PBEsol on HSE06 geometries run on beta-Ga2O3 (space group C2/m), Mg on Ga's site next to S on O's site, charge 0, spin 1/2, on the O site with 3 Ga at a mean 1.91 Å and the Ga site with 6 O at a mean 2.00 Å, about C1 symmetry, nucleus: Ga with 6 O at 1.92 to 2.07 Å, 3.19 Å from the atom with the most spin (remark: this charge is never the stable one; the isotropic part lacks core polarization) finished: A_iso(⁶⁹Ga) = -21.9 MHz, ⁶⁹Ga anisotropic hyperfine parameter b (A∥ = a + 2b) = -0.30 MHz
r2SCAN on HSE06 geometries run on gallium(III) nitride, mercury-for-gallium substitution, charge +1, spin 1, about Cs symmetry, nucleus: Ga with 4 N at 1.93 to 1.95 Å, 1.95 Å from the atom with the most spin, mean of 3 alike (remark: the isotropic part lacks core polarization; in a test radical the isotropic part was over 25% off the all-electron value) finished: A_iso(⁶⁹Ga) = -40.0 MHz, ⁶⁹Ga anisotropic hyperfine parameter b (A∥ = a + 2b) = 0.67 MHz
DD-PBE0 on HSE06 geometries run on gallium(III) phosphide, nitrogen-for-phosphorus substitution neighboring a missing phosphorus atom, charge 0, spin 1/2, about C1 symmetry, nucleus: Ga with 4 P at 2.36 to 2.37 Å, 3.93 Å from the atom with the most spin (remark: this charge is never the stable one; the isotropic part lacks core polarization) finished: A_iso(⁶⁹Ga) = 80.8 MHz, ⁶⁹Ga anisotropic hyperfine parameter b (A∥ = a + 2b) = 4.31 MHz
PBEsol on HSE06 geometries run on gallium(III) arsenide, palladium-for-gallium substitution, charge 0, spin 3/2, about Td symmetry, nucleus: Ga with 4 As at 2.45 Å, 6.92 Å from the atom with the most spin, mean of 12 alike (remark: the ground state is unsure; the isotropic part lacks core polarization) finished: A_iso(⁶⁹Ga) = 1.31 MHz, ⁶⁹Ga anisotropic hyperfine parameter b (A∥ = a + 2b) = 0.23 MHz